At the DFT-r2SCAN level, a rhodium atom occupying a copper lattice site in Cu2O (Pn-3m, cubic) (remark: this charge state isn't settled) shows a distance from the Rh atom to its nearest neighbour, O (charge 0) of 2.06 Å and a displacement of the Rh atom from the lattice site (charge 0) of 0.00 Å.